{"formula": "orthorhombic calcium orthostannate (010) with a hexagonal lanthanum(0001) overlayer", "xc": "r2SCAN+rVV10", "minimum atom–atom distance between film and substrate [Å]": 2.28, "interface dipole Δ [eV]": -0.254}